GGA-PBEsol run on Al in Fm3̄m, randomly placed Re atoms on Al sites, defect-to-lattice-site ratio 12.0:100 finished: typical Re–Re nearest-neighbor distance = 3.08 Å, typical dNN(Re→Al) = 2.64 Å, typical Al–Al nearest-neighbor distance = 2.71 Å
HSE06 on r²SCAN geometries run on amorphous In2O3, In atom (bonded to 4 O at 2.00 to 2.12 Å), defect-free, quenched sample 7 (remark: such values missed their lab check, which had only other elements; a learned potential made the glass) finished: ¹¹⁵In nuclear quadrupole coupling constant (C_Q) = -214 MHz
BEEF-vdW on rescaled rev-vdW-DF2 geometries run on layer of atomic N on the Si-terminated tetragonal WSi2(112) surface, N areal density 9.7 atoms nm⁻² (remark: the same calculation in rev-vdW-DF2 missed its lab check on pure metals; the layer reconstructs the surface, and other reconstructions may be lower; metastable, as a structure with one of the layer's atoms under the surface lies lower) finished: average N adsorption energy referenced to gaseous NH₃ less 3/2 H₂, negative if exothermic = 0.16 eV
transition-state theory on rev-vdW-DF2//r²SCAN+rVV10 run on bare rutile TiO2(110), reaction N2H4 → NHNH2* + H* (dissociative adsorption), 1.15 nm² cell (remark: r2SCAN+rVV10 missed its lab check on barriers; sensitive to the slab's thickness) finished: common logarithm of the rate constant in s⁻¹ for the adsorbed reactant to cross the barrier at 100 °C = 6.5, common logarithm of the rate constant in s⁻¹ for the adsorbed reactant to cross the barrier at 200 °C = 7.8, common logarithm of the rate constant in s⁻¹ for the adsorbed reactant to cross the barrier at 300 °C = 8.6, common logarithm of the rate constant in s⁻¹ for the adsorbed reactant to cross the barrier at 400 °C = 9.2